Simulation summary

When the first intermediate in the aqueous cleavage of the Si-Si bond of SiH(OSiH3)2-SiH3 (a cluster model of silicon's native oxide) by HF (3 further explicit waters, etchant at 1 mol/L, associative path; at this point: adduct) is calculated with ωB97M-V/SMD//B3LYP-D4, the Wiberg bond index of the Si–Si bond to the leaving group is 0.91, the central Si atomic charge (IAO) is 1.24 e, the IAO atomic charge on the departing Si atom is 0.30 e and the Si–F Wiberg index for the newly created bond is 0.44.
When the gas-phase reaction Cu(iPr-amd) → Cu(CH3) + CH3CH(CH3)NC(CH3)NCHCH3 (iPr-amd: N,N'-diisopropylacetamidinate) is calculated with transition-state theory on CCSD(T)//PBE0-D3(BJ) with Lindemann falloff (remark: the same calculation in ωB97M-V missed its lab check on main-group rates; the saddle lies below the separated products), the log10 of the first-order rate constant in s⁻¹ at 300 °C under 100 Pa of N2 is 4.7.
When EtCp(ads) + O(ads) → cyclo[C(CHCH3)CHCHCHCH](ads) + OH(ads) on Ir(111) is calculated with harmonic transition-state theory on RPBE//rev-vdW-DF2 (remark: the barrier may be too low, as DFT didn't follow the whole path), the base-10 logarithm of the per-site forward rate constant in s⁻¹ at 200 °C and unit coverages is 3.4, the base-10 logarithm of the per-site forward rate constant in s⁻¹ at 300 °C and unit coverages is 5.1, the base-10 logarithm of the per-site forward rate constant in s⁻¹ at 400 °C and unit coverages is 6.3 and the common logarithm of the rate constant of the back reaction in s⁻¹ per site, at 300 °C and unit coverages is 3.8.
When interstitial B at the RuAl(110)/N-terminated TiN(111) interface (one solute atom per 1.64 nm², matched at 13:21 surface cells, rotated by 11.3°, TiN strained by 1.7% and -1.2%) is calculated with DFT-r2SCAN (remark: not checked against measurements; an idealized interface, with no sites tried inside the TiN), the E_seg at the most stable site, relative to a bulk RuAl interstitial site (negative = bound) is -0.81 eV.
We ran r2SCAN molecular dynamics on one impact of a neutral 15 eV He atom on pristine tungsten (100) surface (incident along the normal, on a line that passes 1.45 Å from W at the top and 1.70 Å from W at the top, slab at 0 K, depths below the host's highest atom, negative above it) (remark: one trajectory, not a mean) and found that its projectile depth at 0.5 fs is -3.17 Å, its projectile depth at 2.9 fs is -2.52 Å, its projectile depth at 5.4 fs is -1.87 Å, its projectile depth at 7.9 fs is -1.22 Å, its projectile depth at 10.5 fs is -0.58 Å and its projectile depth at 13.5 fs is 0.05 Å.
When an isolated neutral H–Sr atom pair (lowest electronic state found, head-on collision, by centre-of-mass energy) is calculated with scalar-relativistic ωB97M-V (remark: not checked against measurements), the r_min at 1 eV is 1.453 Å, the r_min at 3 eV is 1.309 Å, the r_min at 10 eV is 1.047 Å, the r_min at 30 eV is 0.773 Å, the r_min at 100 eV is 0.516 Å and the r_min at 300 eV is 0.3205 Å.
When gaseous MoCl4 (name: molybdenum tetrachloride) is calculated with binary-encounter-Bethe (BEB) theory on Hartree-Fock orbitals with an ωB97M-V threshold (remark: not checked against measurements; Hartree-Fock's electronic state may differ from DFT's), the total electron-impact ionization cross section at 10 eV is 0.115 Å², the total electron-impact ionization cross section at 12 eV is 0.397 Å², the total electron-impact ionization cross section at 15 eV is 1.50 Å², the total electron-impact ionization cross section at 20 eV is 5.41 Å², the total electron-impact ionization cross section at 30 eV is 10.6 Å² and the total electron-impact ionization cross section at 50 eV is 14.8 Å².
We ran rev-vdW-DF2 on r2SCAN+rVV10 geometries on the reaction La-O + HF → La-F + H-O of one molecule with one La-O bond in amorphous La2O3 network (at one 2.39 Å bond picked as typical, with the attacked La bonded to 6 O, and the leaving O to 4 La at angles of 91°, 99° and 159° to the bond) (remark: the same calculation in r2SCAN+rVV10 missed its lab check on reaction energies; a learned potential made the glass; other bonds change too; the search is unsure in glasses with a metal; the molecule falls apart with no barrier; the attacked bond doesn't fully break) and found that its ΔrE relative to the infinitely separated molecule and glass, negative if exoergic is -1.29 eV.
When wurtzite ZnO alloyed with Mg at 66.7% of the cation sites ((0001) film at +2% biaxial strain, one quasi-random Mg32Zn16O48 cell) is calculated with DFT-PBEsol (remark: the same calculation in r2SCAN+rVV10 missed its lab check), the basal-plane high-frequency permittivity ε∞,11, 3 ∥ c is 3.50 and the high-frequency relative permittivity ε∞ along c is 3.61.
We ran r2SCAN molecular dynamics on the recoil ejection of SiF3 from the surface of hydrogen-terminated silicon (111) surface (one H per topmost atom) after uptake of 2.6 HF per square nanometer (kick along the outward normal to the group SiF3 as a whole, which has 1 Si-Si bond to the surface and whose Si lies 0.65 Å below the highest atom, 1.15 nm² cell at 0 K, one trajectory after a recoil of 5.535 eV) and found that its displacement of the most displaced slab atom as the departing SiF3 clears the surface is 2.00 Å.
When an O atom (bonded to 3 In and 1 Ga at 1.98 to 2.24 Å) in amorphous InGaZnO4 (defect-free, quenched sample 5) is calculated with DFT-r2SCAN (remark: such values missed their lab check; a learned potential made the glass), the ¹⁷O quadrupole coupling C_Q (eQV_zz/h) is 2.11 MHz and the quadrupole asymmetry parameter η is 0.28.
We ran r2SCAN (VASP) on the As vacancy at the antiphase boundary on (110) in GaAs [F-43m, cubic] (after sliding sideways from the ideal structure, charge +1) (remark: not checked against measurements; the reference site may not be converged) and found that its E_seg at the site nearest the fault plane, negative for binding is -0.943 eV.
We ran LAK on r2SCAN geometries on an O atom (bonded to 2 Ga and 1 Zn; 2.90 Å from the defect) at an O vacancy (charge 0; the missing O was bonded to 3 Ga; nearest metals Ga at 1.4 Å, Ga at 1.6 Å, Ga at 2.3 Å, Zn at 3.2 Å and Ga at 3.3 Å) in amorphous Ga-Zn-O with Ga:Zn = 2:1 (remark: such values missed their lab check; a learned potential made the glass) and found that its ¹⁷O quadrupole coupling C_Q (eQV_zz/h) is 5.43 MHz.
We ran scalar-relativistic PBE0 on an isolated pair of neutral Ge and Ru atoms (lowest electronic state found, classical scattering by the repulsive part of the potential, by centre-of-mass energy) (remark: not checked against measurements) and found that its diffusion cross-section Q⁽¹⁾ at E = 100 eV is 4.31 Å², its diffusion cross-section Q⁽¹⁾ at E = 300 eV is 2.74 Å², its diffusion cross-section Q⁽¹⁾ at E = 1000 eV is 1.48 Å² and its diffusion cross-section Q⁽¹⁾ at E = 3000 eV is 0.803 Å².
We ran PBE0-D3(BJ)//ωB97X-D3(BJ) on the gas-phase ion-pair dissociation e⁻ + MoOClI → MoClI⁺ + O⁻ + e⁻ (remark: not checked against measurements) and found that its thermodynamic threshold (T = 0 K) is 13.39 eV.
When the HCl-induced splitting of the Si–N bond in a water-solvated silicon nitride cluster (Si(OH)3-NH2) (3 further explicit waters, etchant at 1 mol/L, its parts already together, associative path) is calculated with r2SCAN-D4/SMD//B3LYP-D4 (remark: this method missed its lab check), the relative Gibbs energy of the pre-reactive complex (25 °C, separated reactants as zero) is -29.9 kJ mol⁻¹, the ΔG‡(TS1) vs. separated reactants (Si–Cl formation, 25 °C) is 0.9 kJ mol⁻¹, the free energy of the adduct intermediate relative to the isolated reactants at 25 °C is -7.8 kJ mol⁻¹, the Gibbs free energy of TS2 (Si–N bond cleavage) relative to the separated reactants at 25 °C is 23.2 kJ mol⁻¹ and the Gibbs energy ΔG of the post-reactive complex relative to the reactants at infinite separation (25 °C) is -13.2 kJ mol⁻¹.
We ran PBE0-D3(BJ) on gaseous Fe(CO)4(py) (py: pyridine) and found that its minimum Fe-C distance from the central atom to a ligand is 1.758 Å, its longest Fe–C distance from central atom to ligand is 1.786 Å, its r(Fe-N) between the central atom and the ligand is 2.042 Å, its IAO atomic charge at the Fe center is 0.55 e and its Bader charge of the central Fe atom is 0.78 e.
We ran r2SCAN with HSE06 band edges on the point defect As(i) in ordered Hf0.5Zr0.5O2 [Cmmm, orthorhombic] (remark: a lower state may be missing; a charge may not be stable; the host's gap may be too narrow; the carriers probably lie mostly on the host's atoms) and found that its charge-state transition level (-3/-4) referenced to the VBM is 4.71 eV and its charge-state transition level (-3/-4) under the CBM is 0.59 eV.
When the point defect Bi(Pb) in tetragonal perovskite PbTiO3 is calculated with DFT-HSE06 (remark: spin-orbit coupling matters here, and is left out; the host's gap is unsure; this method missed its lab check), the charge-state transition level (+1/0) referenced to the VBM is 2.76 eV and the charge-state transition level (+1/0) under the CBM is 0.39 eV.
When a C atom (in C3H7Si; bonded to 3 H and C) of reacted Si(nPr)Cl3 (split into C3H7Si (on Mo) and 3 × Cl (on Mo)) on pristine molybdenum (110) substrate (coverage 0.89 per nm²) is calculated with r2SCAN on r2SCAN+rVV10 geometries (remark: other products may be lower; the hole is probably overscreened in this small cell; a charge-transfer final state, so the main line may lie higher), the C Bader charge (core-hole state, incl. hole charge) is -1.10 e and the Bader electrons gained by the adsorbate upon core-hole creation (overestimates the charge transfer) is 0.73.
We ran DFT-PBEsol on a single Mo adatom on two layers of pseudomorphic Pd on Ru(0001) (remark: the same calculation in r2SCAN+rVV10 missed its lab check on metal adatoms; functionals disagree on its spin; the added element's arrangement is assumed) and found that its energy change on adsorbing an isolated atom on the surface (negative if bound) is -4.028 eV.
When the gas-phase insertion MoO2Br2 + SiH2 → MoO2(SiH2Br)Br is calculated with ωB97X-D3(BJ) (remark: a species has a lower, rearranged form), the d(Mo–Br) of the broken bond in the product is 3.65 Å, the Mo–Br Mayer bond order in the product (broken bond) is 0.07, the interatomic distance R(Mo-Si) of the newly created bond in the product is 2.54 Å, the Mayer bond order (MBO) of the newly formed Mo–Si bond in the product is 0.91, the interatomic distance R(Si-Br) of the newly created bond in the product is 2.22 Å and the Mayer bond order (MBO) of the newly formed Si–Br bond in the product is 1.12.
We ran rev-vdW-DF2//r2SCAN+rVV10 on the reaction Ge2H6(g) → GeH3* + GeH3* (dissociative adsorption; the two halves go to facing atoms of two dimer rows) at whichever two nearby dimer atoms give the lowest path (bare Ge and bare Ge) on bare Ge(001)-(2×1) surface, biaxial strain −3.0% (2.41 nm² cell) (remark: not checked against measurements) and found that its adsorption energy of the reactant before it reacts (negative values mean binding) is -0.49 eV and its reaction energy ΔE, separated reactants → product is -1.16 eV.
When vacancy-compensated Ca-doped Pca2₁ HfO2, Ca on 3.12% of cation sites and vacancies on 1.56% of O sites ((111) film at 0% biaxial strain, one quasi-random Hf31CaO63 cell, lowest unconstrained path found for polarization reversal in 32 formula units) is calculated with DFT-PBEsol (remark: not checked against measurements), the polarisation switching barrier is 50.4 meV per formula unit.
When H* on Si-terminated NiSi2(111) (* = surface-bound atom) is calculated with optB88-vdW//rev-vdW-DF2 (remark: the same calculation in rev-vdW-DF2 missed its lab check), the ΔEf (vs. H2(g)) is -0.30 eV.
We ran PBEsol on HSE06 geometries on the point defect V(Zr) in zircon (ZrSiO4) (charge -3, spin 1/2, about Cs symmetry, nucleus: Zr with 8 O at 2.10 to 2.31 Å, 4.22 Å from the atom with the most spin) (remark: this charge is never the stable one; the state is in doubt; the isotropic part lacks core polarization) and found that its ⁹¹Zr anisotropic hyperfine coupling constant b (A∥ = a + 2b) is -0.18 MHz.
We ran DFT-HSE06 on the point defect Sc(Hf) in m-HfO2 (charge 0, spin 1/2, about C1 symmetry, nucleus: O with 2 Hf at 2.02 to 2.10 Å and 1 Sc at 2.05 Å, 2.76 Å from the atom with the most spin) (remark: a lower, rearranged state exists) and found that its p-orbital spin population in the atom's PAW sphere is 0.029 electrons.
We ran CCSD(T)//ωB97X-D3(BJ) on gas-phase ligand exchange between TiCl4 and Al(CH3)3 to form Ti(CH3)Cl3 and Al(CH3)2Cl (remark: not checked against measurements) and found that its heat of reaction ΔH at 298 K is -18.0 kJ mol⁻¹.
We ran TASK on r2SCAN geometries on bulk SiGe (F-43m) in which C substitutes for 6.25% of the Ge (N_C = 1.5×10²¹ cm⁻³) (ordered alloy, periodic array of neutral dopants, at the undoped r2SCAN lattice, no spin-orbit coupling) (remark: not checked against measurements) and found that its host-band free-carrier density normalised to the dopant density is 0.00.
We ran r2SCAN with spin–orbit coupling + Boltzmann transport with a constant relaxation time on Ba5Ga5Sn [P-6m2] (r2SCAN structure) (remark: the same calculation in r2SCAN missed its lab check on Hall coefficients for a constant mean free path; may not be converged) and found that its 295 K ordinary Hall coeff. (low field, B along a, − for electrons, + for holes) is 8.40 ×10⁻¹⁰ m³/C, its low-field ordinary Hall coeff. (295 K, B ∥ c, n-type negative) is -11.2 ×10⁻¹⁰ m³/C and its 295 K ordinary Hall coeff. (low field, avg. over directions, − for electrons, + for holes) is 1.87 ×10⁻¹⁰ m³/C.
When the gas-phase DEA reaction e⁻ + CrBr → Cr⁻ + Br is calculated with ωB97M-V//ωB97X-D3(BJ) (remark: not checked against measurements; includes a large, rough spin-orbit shift), the thermodynamic threshold (T = 0 K) is 2.71 eV.
We ran DFT-r2SCAN on an In atom (neighbours O at 2.11, 2.20, 2.20, 2.23, 2.24 and 2.33 Å; nearest metal Ga at 3.26 Å; 4.68 Å from the defect) at an O vacancy (charge +1; the missing O was bonded to 1 In, 2 Ga and 1 Zn; nearest metals In at 2.1 Å, Ga at 2.4 Å, Zn at 2.6 Å, Ga at 2.8 Å and Zn at 3.2 Å) in amorphous In-Ga-Zn oxide (In:Ga:Zn = 1:4:1) (remark: not checked against measurements; a learned potential made the glass; this method's Ga and In couplings were 30 to 70% too small in two measured radicals; the isotropic part lacks core polarization; this form is never the stable one in HSE06) and found that its isotropic hyperfine parameter a for In-115 is 102 MHz, its ¹¹⁵In hyperfine interaction along the principal axis of weakest coupling is 102 MHz, its principal value of A(¹¹⁵In) with the second-largest magnitude is 102 MHz and its strongest principal hyperfine coupling to the indium-115 nucleus is 103 MHz.